DFT results

1. CaBiSbO6 (P312, trigonal): DFT (LDA) alloy formation enthalpy from the P-31m parent compounds CaBi2O6 and CaSb2O6 3.786 meV/atom